Computed values

crystal  symmetry  theory  shear modulus [GPa]  Young's modulus [GPa]  expt.
CuNbO3  R3c  r2SCAN+U  42  115  -
CoZr2Se4  C2/m, no. 12  r2SCAN meta-GGA  44  109  -
SmTi4N6  Cmcm, no. 63  r2SCAN meta-GGA  156  384  -
AsTeS3  P21/m, no. 11  DFT-LDA  18  47  -
AgIn5S8  F-43m  r2SCAN+rVV10  22  60  -
HgIn4Te3  I4/mcm, no. 140  r2SCAN+rVV10  15  39  -
V2SiO5  P-1, no. 2  r2SCAN meta-GGA  86  219  -
NbO  Pm-3m, no. 221  r2SCAN meta-GGA  159  395  -
La3Mg2Ga9  Immm, no. 71  r2SCAN meta-GGA  44  108  -
SnSe2  I-42d, no. 122  r2SCAN meta-GGA  8  20  -
Li6Y(BO3)3  P21/c, no. 14  r2SCAN meta-GGA  43  111  -
Ti4BN2  Cmcm, no. 63  r2SCAN meta-GGA  137  340  -
Ba4Ag2O7  P21/c, no. 14  r2SCAN+U  40  104  -
BaGa2GeS6  P1, no. 1  r2SCAN meta-GGA  18  47  -
BaDy2CoO5  Immm, no. 71  r2SCAN+U  72  185  -
Pt2GaSb  Pmn21, no. 31  r2SCAN+rVV10  53  142  -
ZnCr5Se8  C2/m  r2SCAN meta-GGA  32  84  -
MnP-type ZrTe  Pnma  r2SCAN meta-GGA  49  125  -
Y2NiIn2Sn4  Cmmm, no. 65  r2SCAN meta-GGA  41  103  -
Sc4GeTe4  C2/m  r2SCAN+rVV10  36  87  -
Sc2Cu5Al5  P-6m2  r2SCAN meta-GGA  62  157  -
Ca6HfO8  Fm-3m, no. 225  r2SCAN meta-GGA  74  181  -
YHf3N4  R-3m, no. 166  DFT (PBEsol)  163  402  -
Y2AgAl3  R-3m, no. 166  r2SCAN meta-GGA  54  134  -
(C5H5NBr)(BF4)  C2/c  r2SCAN meta-GGA  5  12  -
CuHg2GaS4  I-42m  r2SCAN meta-GGA  22  60  -
YScSe3  Pnma, no. 62  r2SCAN+rVV10  34  87  -
Sr3Zn2Bi4  C2/m, no. 12  r2SCAN meta-GGA  19  47  -
Mg5ZnN4  Pmmn, no. 59  r2SCAN meta-GGA  67  171  -
Ni37O40  I4/mmm, no. 139  r2SCAN+U  101  260  -
LiZn2InS4  I-42m, no. 121  r2SCAN+rVV10  25  66  -
B1 PbSe  -  r2SCAN+rVV10  31  77  shear modulus = 25.4 GPa, Young's modulus = 65.2 GPa (300 K, from measured sound speeds, ultrasonic pulse-echo)